{"compound": "a free-standing (110) film of 6 cation layers cut from tetragonal (P42/nmc) ZrO2", "system": "indexed on a 3.6 × 3.6 × 5.2 Å cell, with 1 NH3 taken up on each face per 26 Å² cell", "method": "r²SCAN+rVV10", "remark": "not checked against measurements; it may have no barrier to the lower form; sensitive to the arrangement of H; only metastable", "cation interlayer distance d_1,2, counted from the higher-vacuum-level face [angstrom]": 2.565, "cation interlayer distance d_2,3, counted from the higher-vacuum-level face [angstrom]": 2.546, "cation interlayer distance d_3,4, counted from the higher-vacuum-level face [angstrom]": 2.546, "cation interlayer distance d_4,5, counted from the higher-vacuum-level face [angstrom]": 2.566, "cation interlayer distance d_5,6, counted from the higher-vacuum-level face [angstrom]": 2.527}
{"compound": "a free-standing (001) film of 6 cation layers cut from tetragonal (P42/nmc) HfO2", "system": "indexed on a 3.6 × 3.6 × 5.2 Å cell, in-plane lattice relaxed, with areas as cut, bare", "method": "r²SCAN+rVV10", "remark": "not checked against measurements; the film left that phase as it relaxed, and what it became depends on the search", "cation sublattice layer spacing L1–L2 (L1 at the surface, both faces averaged) [angstrom]": 2.436, "cation sublattice layer spacing L2–L3 (L1 at the surface, both faces averaged) [angstrom]": 2.727, "cation sublattice layer spacing L3–L4 (L1 at the surface, both faces averaged) [angstrom]": 2.426}
{"compound": "freestanding (110)-oriented monoclinic Hf₀.₅Zr₀.₅O₂ (P21/c) thin film with a thickness of 8 cation layers", "system": "Hf and Zr in alternate planes, at +1.5% biaxial strain, bare", "method": "r²SCAN+rVV10", "remark": "not checked against measurements", "cation interlayer distance d_1,2, counted from the higher-vacuum-level face [angstrom]": 1.214, "cation interlayer distance d_2,3, counted from the higher-vacuum-level face [angstrom]": 2.275, "cation interlayer distance d_3,4, counted from the higher-vacuum-level face [angstrom]": 1.393, "cation interlayer distance d_4,5, counted from the higher-vacuum-level face [angstrom]": 2.178, "cation interlayer distance d_5,6, counted from the higher-vacuum-level face [angstrom]": 1.393, "cation interlayer distance d_6,7, counted from the higher-vacuum-level face [angstrom]": 2.268}